Simulation summary

We ran r2SCAN+U on Ni2TiSiO6 (space group Pna21) and found that its largest atomic moment is 1.70 μB, its magnetisation is 0.00 T and its lead of parallel spins over the best other order is -3 meV per magnetic atom.
We ran r2SCAN on ScIn₂N₃ (space group I4/mmm) and found that its calculated least direct gap is 1.50 eV.
When Mo2Te3 (space group C2/c) is calculated with r2SCAN+rVV10, the formation energy is -0.2 eV per atom.
When Ba₂Ni₃Ir₅ (space group R3̄m) is calculated with r2SCAN, the formation energy is -0.1 eV per atom.
When the (100) GdNi₂O₄ surface (space group Fd3̄m) is calculated with r2SCAN, the surface energy is 1.0 J/m².
We ran r2SCAN on Sr2ZrSe4 (space group P21/m) and found that its formation energy is -2.0 eV per atom.
We ran r2SCAN+DMFT at 600 K, paramagnetic on Ba3MoTcO7 (space group Cmcm) (double counting: following, bands: r2scan, kelvin: 600) and found that its paramagnet's gap by DMFT is 0.0 eV, its lasting local moment by DMFT is 2.16 μB and its instantaneous local moment by DMFT is 2.56 μB.
We ran r2SCAN+rVV10 on Li₂MgAs₂ (space group Cm) (remark: the crystal is unstable) and found that its energy given off on taking up O2 is 9.90 eV per molecule.